Calculated properties

According to r2SCAN on r2SCAN+rVV10 geometries, a substrate-free Hf$_{0.5}$Zr$_{0.5}$O$_{2}$ film with a thickness of 8 cation layers, cut parallel to the (101) plane of the polar Pca21 crystal (polar axis [001], Hf planes alternating with Zr planes, O → 2 Cl substitution at a coverage of 1 per 37 Å² on each surface) (remark: not checked against measurements; it may have no barrier to the lower form; only metastable) has a vacuum level at the polarization's positive face minus that at its negative face of -1.80 eV.
According to r2SCAN+rVV10, a substrate-free HfO$_{2}$ film with a thickness of 6 cation layers, cut parallel to the (001) plane of the polar Pca21 crystal (1 HF added per 26 Å² cell on each of the two surfaces, polar c axis, (+) and (−) faces those of the as-cut slab) (remark: not checked against measurements; the film left that phase as it relaxed, and what it became depends on the search; sensitive to the arrangement of H) has a vacuum level at the polarization's positive face minus that at its negative face of -0.25 eV.
According to PBEsol on r2SCAN+rVV10 geometries, a substrate-free ZrO$_{2}$ film with a thickness of 8 cation layers, cut parallel to the (011) plane of the polar Pca21 crystal (bulk P ∥ c, clean slab) (remark: not checked against measurements; it may have no barrier to the lower form; only metastable) has a vacuum level at the polarization's positive face minus that at its negative face of -1.56 eV.
According to LDA on r2SCAN+rVV10 geometries, a (0001) slab in vacuum with 10 cation layers cleaved from bulk wurtzite GaN (space group P6_3mc) (2×2 slab, positive and negative faces covered with OH⁻ and H⁺, respectively, at 3 per 35 Å² each) (remark: not checked against measurements; sensitive to the arrangement of H) has a vacuum level at the polarization's positive face minus that at its negative face of 1.19 eV.